DFT results

Q: What does PET-OMat-S (machine-learned potential) give for CaInLaGa [F-43m]?
A: The polycrystalline longitudinal elastic wave velocity v_l is 3.420 km s⁻¹, the aggregate shear-wave velocity V_S is 1.774 km s⁻¹ and the elastic-constant Debye temperature T_D is 194.2 K.

Q: What does rVV10 give for LaHI2 [P63/mmc]?
A: The ΔE_f is -1.59 eV per atom.

Q: What does LDA give for Sn2Bi2Te2S3 [Cm]?
A: The mean atomic volume is 29.0 Å³/atom.

Q: What does HSE06 give for double perovskite ScAgCs₂Br₆?
A: The ΔE_f is -1.74 eV per atom.

Q: What does PBEsol give for V₂Hg₂O₇ [C2/m]?
A: The total (electronic + ionic) dielectric constant is 17.9.

Task: estimate the HSE06 result for Hg₂Be₂STe₃ [Pmm2] (-1% biaxial strain in the (001) plane) (remark: without LO-TO splitting).
Answer: highest optical phonon frequency at Γ 503 cm⁻¹

Q: What does PET-OMAD-S (machine-learned potential) give for IrZn₂Ti [P4/mmm] (remark: doubtful: the cell and its end members may not have kept one structure)?
A: The alloy formation enthalpy from the Pm3̄m parent compounds TiIr₃ and TiZn₃ is 3.170 meV per atom.

Task: estimate the PET-MAD-S 1.6 (machine-learned potential) result for ZnMg3SeTe2S [Pm].
Answer: bulk modulus B_0 45 GPa

Task: estimate the vdW-DF-cx result for TiIn₂ZnO₆ [R3] (-1.5% uniaxial strain along [0001]).
Answer: mean atomic volume 11.5 Å³/atom

Q: What does r²SCAN give for B3N2P [I-4m2] (-0.75% biaxial strain in the (110) plane) (remark: doubtful)?
A: The lattice thermal conductivity (κ_xx + κ_yy + κ_zz)/3 at 300 K is 189.1 W m⁻¹ K⁻¹, the in-plane (⊥ c) lattice thermal conductivity at 300 K is 211.4 W m⁻¹ K⁻¹ and the mean phonon thermal conductivity κ_ph at 300 K, excluding phonon-isotope scattering is 209.6 W m⁻¹ K⁻¹.

Task: estimate the HSE03 result for PdAg₅ [R32] (on the lattice of Ag5In).
Answer: N(E) within ~0.2 eV of E_F 0.246 states/eV per atom

Q: What does PBEsol give for W₃VCN₃ [Amm2] (on the lattice of NbW3CN3)?
A: The total EPC strength λ is 0.549 and the electron mean free path at 300 K is 4.924 nm.